First-principles data

Within r2SCAN+rVV10, HfCl4 on substrate-free graphene (coverage 0.77 per nm², intact) is found to have a nearest nonbonded approach of adsorbate Hf to surface C of 4.08 Å and a largest change in Hf–Cl bond distance upon adsorption of 0.003 Å.